DFT results

formula & space group & case & theory & surface energy per unit area [J m⁻²] \\
\hline
(102) Cd$_4$OS$_3$ surface & I$\bar{4}$2m & - & DFT-r2SCAN & 0.50 \\
(001) Fe$_3$In surface & Pmmn & - & DFT-r2SCAN & 1.27 \\
BaTaO3 & Pm-3m & (221) surface & DFT-r2SCAN & 1.32 \\
hafnon (hafnium silicate) & - & (310)-oriented surface & DFT-r2SCAN & 1.40 \\
(012) Cu$_{27}$Ag$_{13}$ surface & P1 & - & DFT-r2SCAN & 1.31 \\
(110) RuSi$_2$ surface & Cmce & - & DFT-r2SCAN & 1.60 \\
Ca6TiO8 & Fm-3m & (311) surface & DFT-r2SCAN & 1.38 \\
(10$\bar{1}$7) Lu$_4$Mg$_3$O$_9$ surface & R32 & - & DFT-r2SCAN & 1.19 \\